| Formula | System | Method | Remark | Result |
|---|---|---|---|---|
| amorphous In-Ga-Zn-O (In:Ga:Zn = 2:3:1) | Ga atom (bonded to 5 O; 3.13 Å from the defect) at interstitial H (charge -1; as a hydroxyl; nearest metals Ga at 2.3 Å, Ga at 2.4 Å, In at 2.7 Å, In at 2.8 Å and In at 3.0 Å) | r2SCAN | such values missed their lab check; a learned potential made the glass; metals trap two of the electrons, and in HSE06 such forms are almost never as stable as charge +1; includes a lasting rearrangement of the glass | C_Q(⁷¹Ga) 10.1 MHz; asymmetry η_Q of the quadrupole coupling tensor 0.13 |
| a-Ga-Zn-O (cation ratio Ga:Zn = 2:1) | Ga atom (bonded to 5 O; 3.51 Å from the defect) at an O vacancy holding one H (charge -1; as H on metal; the missing O was bonded to 2 Ga and 1 Zn; nearest metals Ga at 1.6 Å, Zn at 1.8 Å, Ga at 3.1 Å, Zn at 3.4 Å and Ga at 3.5 Å) | HSE06 on r2SCAN geometries | such values missed their lab check; a learned potential made the glass; metals trap two of the electrons | C_Q(⁷¹Ga) -15.5 MHz |
| a-Ga-Zn-O (cation ratio Ga:Zn = 5:1) | Ga atom (neighbours O at 1.92, 1.98, 2.00, 2.01 and 2.06 Å; H at 1.64 Å; nearest metal Ga at 2.74 Å; 1.64 Å from the defect) at interstitial H (charge -1; as H on metal; nearest metals Ga at 1.6 Å, Ga at 1.7 Å, Ga at 2.8 Å, Ga at 3.0 Å and Ga at 3.1 Å) | r2SCAN | such values missed their lab check; a learned potential made the glass; usually not the lowest form at this charge | C_Q(⁷¹Ga) -16.0 MHz; asymmetry η_Q of the quadrupole coupling tensor 0.47 |
| amorphous In-Ga oxide (In:Ga = 1:5) | Ga atom (bonded to 4 O; 3.63 Å from the defect) at an O vacancy (charge 0; the missing O was bonded to 3 Ga; nearest metals Ga at 1.4 Å, Ga at 1.7 Å, Ga at 2.1 Å, Ga at 3.1 Å and Ga at 3.6 Å) | r2SCAN | such values missed their lab check; a learned potential made the glass | C_Q(⁷¹Ga) 19.4 MHz; asymmetry η_Q of the quadrupole coupling tensor 0.87 |
| amorphous In-Ga-Zn-O (In:Ga:Zn = 3:2:1) | Ga atom (bonded to 4 O; 2.46 Å from the defect) at interstitial H (charge -1; as H on metal; nearest metals In at 1.8 Å, Ga at 2.5 Å, Zn at 2.7 Å, In at 3.0 Å and Ga at 3.1 Å) | r2SCAN | such values missed their lab check; a learned potential made the glass; usually not the lowest form at this charge | C_Q(⁷¹Ga) 10.4 MHz; asymmetry η_Q of the quadrupole coupling tensor 0.68 |
| amorphous In-Ga oxide (In:Ga = 1:2) | Ga atom (bonded to 5 O; 3.72 Å from the defect) at an O vacancy holding one H (charge -1; as H on metal; the missing O was bonded to 2 In and 2 Ga; nearest metals In at 1.8 Å, Ga at 2.0 Å, In at 2.1 Å, Ga at 2.5 Å and Ga at 3.7 Å) | HSE06 on r2SCAN geometries | such values missed their lab check; a learned potential made the glass; metals trap two of the electrons, and in HSE06 such forms are almost never as stable as charge +1 | C_Q(⁷¹Ga) -16.2 MHz |
| a-Ga-Zn-O (cation ratio Ga:Zn = 1:1) | Ga atom (bonded to 4 O; 3.80 Å from the defect) at interstitial H (charge -1; as a hydroxyl; nearest metals Zn at 2.2 Å, Zn at 2.5 Å, Ga at 2.7 Å, Ga at 2.8 Å and Ga at 3.0 Å) | HSE06 on r2SCAN geometries | such values missed their lab check; a learned potential made the glass; metals trap two of the electrons | C_Q(⁷¹Ga) 23.0 MHz |
| Ga2O3 in the amorphous state | Ga atom (bonded to 4 O at 1.81 to 1.94 Å), defect-free, melt-quenched sample 7 | HSE06 on r2SCAN geometries | such values missed their lab check; a learned potential made the glass | C_Q(⁷¹Ga) 15.4 MHz |